With LAK on r2SCAN geometries, we obtain for an O atom (bonded to 1 In and 2 Ga; 2.63 Å from the defect) at interstitial H (charge -1; as H on metal; nearest metals In at 1.8 Å, In at 2.0 Å, Ga at 2.8 Å, Ga at 2.8 Å and In at 3.2 Å) in amorphous In-Ga oxide (In:Ga = 1:5) (remark: such values missed their lab check; a learned potential made the glass; usually not the lowest form at this charge; includes a lasting rearrangement of the glass) an electric quadrupole coupling constant C_Q of the O-17 nucleus of 5.34 MHz.
Calculations on an O atom (bonded to 3 In; 3.04 Å from the defect) at an O vacancy holding one H (charge -1; as H on metal; the missing O was bonded to 3 In and 1 Zn; nearest metals In at 1.8 Å, In at 2.3 Å, Zn at 2.7 Å, In at 3.7 Å and In at 3.8 Å) in amorphous In-Zn-O with In:Zn = 2:1 with r2SCAN meta-GGA (remark: such values missed their lab check; a learned potential made the glass; it may ionize in a larger cell; metals trap two of the electrons, and in HSE06 such forms are almost never as stable as charge +1) yield an electric quadrupole coupling constant C_Q of the O-17 nucleus of 4.38 MHz and a quadrupolar asymmetry of 0.47.
Calculations on an O atom (bonded to 2 In and 2 Zn; 2.43 Å from the defect) at an O vacancy (charge +2; the missing O was bonded to 3 In and 1 Zn; nearest metals In at 2.2 Å, Zn at 2.2 Å, In at 2.5 Å, In at 2.5 Å and Zn at 3.2 Å) in amorphous In-Zn oxide (In:Zn = 1:2) with LAK on r2SCAN geometries (remark: such values missed their lab check; a learned potential made the glass; includes a lasting rearrangement of the glass; the sign means little, as η is near 1) yield an electric quadrupole coupling constant C_Q of the O-17 nucleus of 2.41 MHz.
Calculations on an O atom (bonded to 1 Ga and 3 Zn; 3.71 Å from the defect) at an O vacancy with one H 4.8 Å away (charge -1; as H on metal; the missing O was bonded to 1 In and 2 Zn; the metals nearest to the vacant site are In at 1.4 Å, Zn at 2.0 Å, Zn at 2.5 Å, Zn at 3.1 Å and Zn at 3.3 Å) in amorphous 1:1:2 indium-gallium-zinc oxide with r2SCAN meta-GGA (remark: such values missed their lab check; a learned potential made the glass; metals trap two of the electrons, and in HSE06 such forms are almost never as stable as charge +1) yield an electric quadrupole coupling constant C_Q of the O-17 nucleus of -2.11 MHz and a quadrupolar asymmetry of 0.59.